Simulation summary

Ir-Sn compound Ir5Sn7 (I4mm) by PBEsol + spin-orbit coupling => maximum phonon energy 28 meV